Simulation summary

CaNb2O4 [Pbcm, #57], (010) surface plane / the study of adsorption in HSE06 (starting from r²SCAN's structures) (remark: at this coverage) / energy of hydrogen adsorption with the Heyd–Scuseria–Ernzerhof (HSE06) functional 0.61 eV